crystal  system  functional  remark  ΔE_mix vs. isostructural 2D Ge2SeTe and 2D Ge2STe [meV atom⁻¹]
Ge8SeS3Te4  nanosheet  rMS-RPBEl  doubtful: it includes the strain energy of another functional's geometry  0.680
Ge4SeSTe2  nanosheet  HSE06  doubtful: it includes the strain energy of another functional's geometry  -0.069